compound; symmetry; theory; density of states within about 0.2 eV of the Fermi level [states/eV per atom]; spin polarisation near the Fermi level [%]; shear modulus (Hill average) [GPa]; Young's modulus (Hill average) [GPa]; elastic constant C11 [GPa]; elastic constant C12 [GPa]
MoCd₄; Im-3m, cubic; DFT (PBEsol); 0.737; -43.89; 20.84; 55.27; 68.08; 45.29